Calculated properties

crystal  system  method  remark  result
EtI adsorbed on amorphous SiO2 with 4.1 OH per nm²  coverage 0.69 per nm², intact  r2SCAN+rVV10  one small patch, and a learned potential made the glass; the surface is metastable, as it has a lower form  total Bader charge summed over the adsorbate atoms, net of nuclear charge 0.07 e; ΔE_vac on adsorption 0.37 eV
SiN(CH₃)₂ adsorbed at the Si-terminated (011) face of MnP-structured RhSi, with axes b < a < c  -  rev-vdW-DF2  -  q_Bader(ads) 0.10 e; ΔWF on adsorption, 1.58 nm² per adsorbate -0.55 eV; maximum harmonic vibrational wavenumber of the adsorbate 3009 cm⁻¹
atomic Cl adsorbed on Si-terminated Mo3Si(110) precovered with 3.0 C6H6 per nm²  2.03 nm² cell  rev-vdW-DF2  -  q_Bader(ads) -0.61 e; ΔΦ (after minus before adsorption) 0.12 eV; maximum harmonic vibrational wavenumber of the adsorbate 232 cm⁻¹
W((CH3)3CN)(N(CH3)2) adsorbed on Si-terminated tetragonal WSi2(112)  -  rev-vdW-DF2  -  q_Bader(ads) -0.26 e; ΔWF on adsorption, 1.24 nm² per adsorbate -0.90 eV; maximum harmonic vibrational wavenumber of the adsorbate 3023 cm⁻¹
additional O adatom on Ru(0001) already carrying 7.9 O atoms/nm²  periodic surface cell of 1.02 square nanometres  rev-vdW-DF2  -  q_Bader(ads) -0.78 e; ΔΦ (after minus before adsorption) 0.14 eV; maximum harmonic vibrational wavenumber of the adsorbate 529 cm⁻¹
SiHCl₃ on O-terminated TiN(111), with a full O layer occupying the next N layer's sites  coverage 1.08 × 10¹⁴ cm⁻², molecular state  r2SCAN+rVV10  an idealized termination  total Bader charge summed over the adsorbate atoms, net of nuclear charge 0.02 e; change in surface work function due to the adsorbate -0.32 eV
NH2N adsorbed on W(110)  -  rev-vdW-DF2  -  q_Bader(ads) -0.87 e; ΔWF on adsorption, 1.14 nm² per adsorbate -0.66 eV; maximum harmonic vibrational wavenumber of the adsorbate 3395 cm⁻¹
SiCl2OH adsorbed on Si-terminated hexagonal MoSi2(10-11)  -  rev-vdW-DF2  -  q_Bader(ads) -0.58 e; ΔWF on adsorption, 1.07 nm² per adsorbate -0.01 eV; maximum harmonic vibrational wavenumber of the adsorbate 3533 cm⁻¹
SiCl adsorbed on Ni/Si-terminated NiSi(111)  -  rev-vdW-DF2  -  q_Bader(ads) -0.08 e; ΔWF on adsorption, 1.16 nm² per adsorbate 0.21 eV; maximum harmonic vibrational wavenumber of the adsorbate 492 cm⁻¹
CH₃O on the (111) surface of iridium precovered with 13.6 fluorine atoms per nm²  periodic surface cell of 1.03 square nanometres  rev-vdW-DF2  -  q_Bader(ads) -0.05 e; ΔΦ (after minus before adsorption) -0.76 eV; maximum harmonic vibrational wavenumber of the adsorbate 3009 cm⁻¹
AlCl3F adsorbed on Al-terminated Al3Ti(110)  -  rev-vdW-DF2  some starts fell apart, so it may be short-lived  q_Bader(ads) -2.04 e; ΔWF on adsorption, 1.4 nm² per adsorbate 0.47 eV; maximum harmonic vibrational wavenumber of the adsorbate 418 cm⁻¹
NF₃ on Si(100)(2×1) with a single OH and a single H on each dimer, the OH groups aligned on one side of the row  coverage 0.85 × 10¹⁴ cm⁻², molecular state  r2SCAN+rVV10  at best metastable, as a reacted form is lower in r2SCAN+rVV10  total Bader charge summed over the adsorbate atoms, net of nuclear charge -0.03 e; ΔE_vac on adsorption 0.01 eV
F adsorbed on the clean m-WO₃(001) surface  coverage of 0.92 × 10¹⁴ cm⁻²  r2SCAN+rVV10  a self-trapped state could be lower; the gap nearly closes, so it's sensitive to the cell and method  total Bader charge summed over the adsorbate atoms, net of nuclear charge -0.66 e; ΔE_vac on adsorption 0.24 eV; absolute net spin population of the adsorbate from Hirshfeld analysis 0.00 μB
HfCl4 adsorbed on GaN(0001), with OH on three in four of the top Ga atoms and H2O on the rest  coverage 0.95 per nm², intact  r2SCAN+rVV10  the slab has an unscreened polarization field; the surface is metastable, as it has a lower form; a bond of the surface opens  total Bader charge summed over the adsorbate atoms, net of nuclear charge -0.07 e; ΔE_vac on adsorption 1.89 eV
CH₃N(CH₃)CH₂CHN(CH₃)CH₃ on the mixed aluminum/nickel-terminated NiAl (110) surface  -  rev-vdW-DF2  -  q_Bader(ads) -0.57 e; ΔWF on adsorption, 0.94 nm² per adsorbate -1.78 eV; maximum harmonic vibrational wavenumber of the adsorbate 3017 cm⁻¹
CH₂CCH on N-terminated ε-TaN(10-11)  -  rev-vdW-DF2  -  q_Bader(ads) -1.50 e; ΔWF on adsorption, 1.12 nm² per adsorbate 0.14 eV; maximum harmonic vibrational wavenumber of the adsorbate 3027 cm⁻¹
cyclo[C(C)CCHCHCHCH] adsorbed on Mo(110) precovered with 10.7 O per nm²  periodic surface cell of 1.12 square nanometres  rev-vdW-DF2  the layer has a lower arrangement that the search missed  q_Bader(ads) -1.21 e; ΔΦ (after minus before adsorption) -0.90 eV; maximum harmonic vibrational wavenumber of the adsorbate 3126 cm⁻¹
BCl3 adsorbed on a free sheet of graphene  coverage 0.77 per nm², intact  r2SCAN+rVV10  -  total Bader charge summed over the adsorbate atoms, net of nuclear charge -0.01 e; change in surface work function due to the adsorbate 0.05 eV
AlH adsorbate on Ni(111)  -  rev-vdW-DF2  -  q_Bader(ads) 1.11 e; ΔWF on adsorption, 0.85 nm² per adsorbate -0.11 eV; maximum harmonic vibrational wavenumber of the adsorbate 1870 cm⁻¹
CH₄ on Si₀.₅Ge₀.₅(100)-(2×1):H, one H on every dimer atom  coverage 0.82 × 10¹⁴ cm⁻², molecular state  r2SCAN+rVV10  one random arrangement of the alloy  total Bader charge summed over the adsorbate atoms, net of nuclear charge -0.01 e; ΔE_vac on adsorption -0.04 eV
Si₂ on the Si-terminated (111) surface of CoSi₂  -  rev-vdW-DF2  -  q_Bader(ads) 0.29 e; ΔWF on adsorption, 1.12 nm² per adsorbate -0.13 eV; maximum harmonic vibrational wavenumber of the adsorbate 397 cm⁻¹
XeF₂/a-InGaZnO₄, clean amorphous surface  coverage 0.86 × 10¹⁴ cm⁻², molecular state  r2SCAN+rVV10  one small patch, and a learned potential made the glass; at best metastable, as a reacted form is lower in r2SCAN+rVV10  total Bader charge summed over the adsorbate atoms, net of nuclear charge -0.03 e; ΔE_vac on adsorption -0.40 eV
SiMe3Cl adsorbed on bare β-Si3N4(0001)  coverage 0.67 per nm², intact  r2SCAN+rVV10  the surface is metastable, as it has a lower form; at best metastable, as a reacted form is lower in r2SCAN+rVV10  total Bader charge summed over the adsorbate atoms, net of nuclear charge 0.04 e; ΔE_vac on adsorption -1.09 eV
PH2 adsorbed on Rh(111)  -  rev-vdW-DF2  some starts fell apart, so it may be short-lived  q_Bader(ads) 0.17 e; ΔWF on adsorption, 1.01 nm² per adsorbate -0.38 eV; maximum harmonic vibrational wavenumber of the adsorbate 2294 cm⁻¹